[PBEsol] Au₄Pd₄Pt in I4/mmm, #139: electronic DOS in a window of about ±0.4 eV centered on the Fermi energy = 0.945 states/eV per atom
[r2SCAN] CuAu₈Ge₂ in C2/m, #12: mean atomic volume = 17.5 Å³ per atom
[r2SCAN] Y₄N₃ (112̄0) surface in R3̄m, #166, film thickness 3.5 Å: E_surf = 1.18 J/m²
[HSE06] In3Al2N5 in R-3m: theoretical widest gap in the density of states around E_F = 2.573 eV, theoretical energy gap between occupied and unoccupied states = 2.573 eV; vs observed: Al0.40In0.60N (alloy, P63mc): optical gap 2.3 eV (film, 298 K, apparent gap, high residual carrier concentration, optical transmittance)
[PBEsol] Sn₆Au₅PtSb₆ in P1, #1, pair in the middle configuration (remark: doubtful: the reference from which the result counts may be unsound): defect pairing energy (negative when pairing is favourable) = -0.083 eV
[HSEsol+SOC] WNbS₄ in R3m, #160, neutral Nb on the W site (Nb_W) (site 1 of 2), 36-atom supercell: electronic DOS in a window of about ±0.4 eV centered on the Fermi energy = 0.366 states/eV per atom
[HISS] ZnNi₅P in P4/mmm, #123, Te substitutional on P (Te_P), substitution level 1/4: electronic DOS in a window of about ±0.4 eV centered on the Fermi energy = 0.392 states/eV per atom
[PBEsol] Sr3AsSb in Pmmn: directionally averaged hole effective mass (harmonic mean) = 0.808 m_0, Voigt–Reuss–Hill shear modulus = 20.74 GPa, Young's modulus (Voigt–Reuss–Hill average) = 51.97 GPa, isotropic Poisson ratio (VRH) = 0.253, longitudinal sound velocity v_l (polycrystalline) = 3.765 km s⁻¹